Compound	Symmetry	Method	Result	expt.
rock-salt CaSe	Fm-3m	B3PW91	calculated Eg 3.65 eV	band gap 3.85 eV (NaCl structure, 2 K, indirect, X-Gamma)
Ca4Mg2Te5S	C2/m	r2SCAN+D3(BJ)-ATM	mean high-frequency relative permittivity 6.109; mean long-wavelength refractive index 2.472	-